Calculations on an isolated neutral Lu–Ta atom pair (most stable electronic state found, E = 0 for the dissociated atoms) with scalar-relativistic ωB97M-V (remark: not checked against measurements) yield an interatomic potential at 0.4 Å of 9855.0 eV, an interatomic potential at 0.45 Å of 6843.6 eV, an interatomic potential at 0.5 Å of 4836.5 eV, an interatomic potential at 0.6 Å of 2475.7 eV, an interatomic potential at 0.7 Å of 1320.5 eV and an interatomic potential at 0.8 Å of 744.5 eV.